Simulation summary

| Crystal | System | Method | Remark | +1/0 CTL with respect to the VBM of Si [eV] | E$_c$ − E(+1/0), Si [eV] | +1/0 trap level above the valence band edge of amorphous SiO$_2$ [eV] | Separation between the amorphous SiO$_2$ conduction-band edge and the +1/0 trap level, E$_C$ − E$_t$ [eV] |
|---|---|---|---|---|---|---|---|
| oxygen vacancy (V_O) in the vicinity of the SiO$_2$/Si(110) interface | 0.6 Å from interface 2 in a-SiO$_2$, coordinated by 2 Si | HSE06 hybrid DFT | one site in one model; one charge is only metastable; this method missed its lab check | -2.54 | 3.67 | 1.06 | 6.42 |